Computed values

NbAl<sub>3</sub> [I4/mmm, #139], interstitial Cl (Cl<sub>i</sub>), additional low-energy Cl_i geometry, neighbours Al ×3 and Nb ×2, nearest pristine-lattice Al site at 1.35 Å
functional: r²SCAN
closest Cl-Al contact: 2.05 Å
closest Cl-Nb contact: 2.33 Å